r²SCAN+rVV10 predicts that C14H19NO (space group Pc) has an elastic constant (C46) of -1.2 GPa.

r²SCAN shifted to the HSE06 gap predicts that LiCaPaF8 (space group I-4) has an onset of direct absorption at 1 per μm of 6.51 eV, a calculated onset above band gap of 0.01 eV, an onset of direct absorption at 10 per μm of 6.74 eV, a direct absorption at 589 nm of 0.00 per μm and an efficiency of an ideal solar cell 0.5 μm thick by direct absorption of 0.0 %.